| compound | symmetry | system | method | depth of Ti's deepest level [eV] | defect's donor level, below the conduction-band bottom [eV] | defect's acceptor level, above the valence-band top [eV] |
|---|---|---|---|---|---|---|
| InAsS4 | I-4 | Ti on In's site | r2SCAN+rVV10, against HSE06's band edges | 1.33 | 1.60 | 2.19 |